According to LC-ωPBE-D3(BJ)/SMD//B3LYP-D4, the aqueous oxidation of the Si-Si bond of Si(OH)3-Si(SiH3)3 (a cluster model of silicon) by HO2⁻ (3 further explicit waters, etchant at 1 mol/L, multistep oxidation) (remark: this method missed its lab check; the change with temperature is unreliable) has a decadic logarithm of the Eyring–Polanyi rate per bond in s⁻¹ at 80 °C with etchant at 1 mol dm⁻³ of 3.9.
According to ωB97M-V/C-PCM//B3LYP-D4, the Si-H bond cleavage of cluster SiH2(GeH3)-H (SiGe model) by OH⁻(aq) with N(CH3)4⁺(aq) (1 M pre-complexed etchant, +3 explicit H2O, associative route) (remark: this method missed its lab check; the change with temperature is unreliable) has a log10 of the per-bond transition state theory rate in s⁻¹ at 80 °C with 1 M preformed etchant complex of 2.8.
According to ωB97M-V/C-PCM//B3LYP-D4, the aqueous oxidation of the Si-P bond of SiH2(OH)-PH2 (a cluster model of phosphorus-doped silicon) by H2O2 with F⁻ (1 mol dm⁻³ preassociated etchant, 3 further water molecules treated explicitly, oxidation in more than one elementary step) (remark: this method missed its lab check; the change with temperature is unreliable) has a log10 of the per-bond transition state theory rate in s⁻¹ at 80 °C with 1 M preformed etchant complex of 0.3.
At the PBE0-D3(BJ)/SMD//B3LYP-D4 level, OH⁻ attack on Si(SiH3)3-H (a cluster representing silicon) with Si–H cleavage in water (1 additional explicit water molecule(s), etchant 1 mol/L, associative pathway) (remark: this method missed its lab check; the change with temperature is unreliable; with so few waters the barrier may be far off) shows a decadic logarithm of the Eyring–Polanyi rate per bond in s⁻¹ at 80 °C with etchant at 1 mol dm⁻³ of 4.3.